1. MoSeTe3Ti, isolated sheet: LDA (remark: doubtful: it includes the strain energy of another functional's geometry) energy of mixing from TiMoSe4 and TiMoTe4 as such sheets -12.71 meV/atom
2. MoSe2Te2Ti, isolated sheet: revPBE (remark: doubtful: it includes the strain energy of another functional's geometry) energy of mixing from TiMoSe4 and TiMoTe4 as such sheets -5.114 meV/atom